Calculated properties

PBE0-D3(BJ) gives the gas-phase reaction HfI3 → HfI2 + I a d_reactant(Hf-I), leaving ligand of 2.666 Å, a cumulative Wiberg-Mayer bond order of the leaving ligand to the remaining fragment of 1.15, a relaxed force constant of the cleaved bond, before cleavage of 173 N/m, a total Bader charge of the departing ligand in the reactant complex of -0.56 e and an unrelaxed electronic dissociation energy of 416 kJ/mol.